Calculated properties

r2SCAN gives Mg on Ta's site in Ta2N in P-31m (remark: not checked against measurements) a defect formation energy of dissolved Mg, chemical potentials fixed by bulk Mg and bulk Ta of 1.03 eV.
r2SCAN gives an In atom (with a share of the trapped electrons; neighbours O at 2.16, 2.20, 2.24, 2.32 and 2.55 Å; nearest metal In at 2.94 Å; 1.67 Å from the defect) at an O vacancy with one H 2.4 Å away (charge -1; as H on metal; the missing O was bonded to 1 In, 1 Ga and 2 Zn; the metals nearest to the vacant site are In at 1.7 Å, In at 1.9 Å, Ga at 2.5 Å, In at 2.5 Å and In at 3.4 Å) in amorphous mixed oxide of indium, gallium and zinc in the atomic proportions 3:2:1 (remark: a learned potential made the glass; it may ionize in a larger cell; metals trap two of the electrons, and in HSE06 such forms are almost never as stable as charge +1) a number of s electrons gained within the atom's sphere on introducing the defect of 0.10.
PBE0-D3(BJ)/SMD//B3LYP-D4 gives the cleavage of the Si-N bond of SiF$_3$-N(SiH$_3$)$_2$, a silicon nitride model cluster, by H₂O with acetic acid assistance in water (associative pathway, 3 additional explicit waters, etchant concentration 1 mol/L) (remark: this method missed its lab check; the change with temperature is unreliable; ωB97M-V's Si-N barriers are far below those from measured etch rates) a log10(k$_{Eyring}$/s⁻¹) per bond at 80 °C with 1 mol/L etchant of 5.0.
r²SCAN+rVV10 gives one He atom in a-MgSiO$_3$ (at one cell's bottleneck, in a ring of 1 Mg, 4 Si and 5 O atoms, centred 1.71 Å from the nearest atom of the undisturbed glass, closest contact He to O 2.12 Å) (remark: a learned potential made the glass) a diffusion jump length λ of 6.0 Å, a max net atomic shift over the hop (glass atoms only) of 0.1 Å, an activation energy for that single hop out of the shallower well (coarser computational settings) of 0.94 eV and an E$_m$ of that single hop from its lower-energy site (coarser settings) of 0.96 eV.
HSE06 ΔSCF on r²SCAN geometries gives an O atom (neighbours Ga at 1.86 Å (which has 4 O), Ga at 1.90 Å (4 O), Ga at 2.03 Å (5 O); 2.52 Å from the defect) at an O vacancy (charge +2; the missing O was bonded to 1 In and 2 Ga; nearest metals Ga at 2.6 Å, In at 2.6 Å, Ga at 2.8 Å, Ga at 3.0 Å and Ga at 3.2 Å) in amorphous mixed oxide of indium, gallium and zinc in the atomic proportions 1:4:1 (remark: not checked against measurements; a learned potential made the glass; without the cell's charged background, about 0.2 eV higher per unit of positive charge) an O 1s chemical shift in binding energy, referenced to the average of all O sites in the defect-free film of 0.55 eV.
optB88-vdW//rev-vdW-DF2 predicts that Si-terminated NiSi$_2$(111) with 6.1 I per nm² preadsorbed plus a further adsorbed I atom (surface cell area 1.15 nm²) (remark: the same calculation in rev-vdW-DF2 missed its lab check on clean surfaces) has a binding energy to the surface (negative if bound) of -1.96 eV and a change in adsorbate binding energy from the clean surface (positive = weakened, negative = strengthened) of 0.57 eV.
r2SCAN predicts that Ni diffusing by the vacancy mechanism in Al$_3$Ru$_2$ in I4/mmm (substituting for Ru, as a complex with a vacant Ru site) (remark: this method missed its lab check; an upper bound) has a Q at fixed vacancy concentration of 3.11 eV.
r²SCAN+rVV10 gives one NH3 molecule in Si$_{40}$O$_{70}$ model of amorphous SiOₓ with x = 1.75 (lowest-energy interstitial site of one cell, centre 2.4 Å from the nearest pristine host atom, shortest contact with the host N···Si 2.04 Å, static configuration) (remark: the glass is a bond-switching model) a rigid-host harmonic frequency ω of guest mode 7 (in descending order of frequency) of 750 1/cm, a rigid-host harmonic frequency ω of guest mode 8 (in descending order of frequency) of 740 1/cm, a rigid-host harmonic frequency ω of guest mode 9 (in descending order of frequency) of 360 1/cm, a rigid-host harmonic frequency ω of guest mode 10 (in descending order of frequency) of 220 1/cm, a rigid-host harmonic frequency ω of guest mode 11 (in descending order of frequency) of 210 1/cm and a rigid-host harmonic frequency ω of guest mode 12 (in descending order of frequency) of 160 1/cm.
r²SCAN+rVV10 on rescaled rev-vdW-DF2 geometries gives substitutional Nb at a lattice site 0.7 Å below the stepped Ir(211) surface (remark: the same calculation in rev-vdW-DF2 missed its lab check on pure metals) an energy to replace one iridium atom with niobium using the elemental solids as reservoirs of -2.23 eV and a segregation energy relative to the equivalent site 4.6 Å below the surface (negative if this site is favored) of -0.25 eV.
r2SCAN predicts that Sc in bcc Mo (at the Σ7 (321)[-111] STGB) (1.08 solutes per nm² of boundary) (remark: this method missed its lab check) has a segregation energy at the most favorable segregation site, referenced to the lowest-energy bulk Mo site (negative means segregation is favorable) of -0.76 eV.
r²SCAN ΔSCF on r²SCAN+rVV10 geometries gives a C atom (in C4H8O; bonded to 2 H and 2 C; one of 2 alike) of reacted butanal (turned into C4H10NO (with NH2 from the slab, on Si)) on (0001)-oriented β-Si$_3$N$_4$ with surface concentrations of 6.0 × 10¹⁴ NH$_2$/cm² and 6.0 × 10¹⁴ NH/cm² (areal coverage of 0.67 per square nanometer) (remark: not checked against measurements; other products may be lower) a core-level C 1s binding-energy shift (relative to C bonded to 2 H and 2 C in gaseous butanal, a mean over 2 such atoms) of -1.71 eV, an initial-state part of the C 1s shift (relative to C bonded to 2 H and 2 C in gaseous butanal, a mean over 2 such atoms) of -0.63 eV and a final-state (screening) part of the C 1s shift (relative to C bonded to 2 H and 2 C in gaseous butanal, a mean over 2 such atoms) of -1.08 eV.
ωB97M-V/SMD//B3LYP-D4 with 12 explicit outer waters plus a DLPNO-CCSD(T) correction found without them gives the aqueous acid–base equilibrium [TiO(C$_2$H$_3$O$_2$)$_2$(H$_2$O)$_2$] ⇌ H⁺ + [Ti(C$_2$H$_3$O$_2$)$_2$(OH)$_3$]⁻ (ligand, in any protonation state: acetate) (remark: the same calculation in ωB97M-V/SMD missed its lab check; the method's mean absolute error on like measurements is 1.9 log units) a pKa (25 °C) of 12.9.